Compound & Symmetry & Functional & Remark & Mixing enthalpy with respect to P4/mmm ScCo$_{2}$NiC and P4/mmm LaCo$_{2}$NiC [meV per atom] \\
\hline
Ni$_{2}$Co$_{4}$ScLaC$_{2}$ & I4/mmm & RPA@r2SCAN & doubtful: the cell and its end members may not have kept one structure & 31.70 \\